DFT-r2SCAN run on calcium lanthanum titanium oxide (Ca3LaTi4O12) (Pm, monoclinic), sulfur-for-oxygen substitution (site 4 of 8), sublattice concentration 1/24 finished: substitution energy = 4.55 eV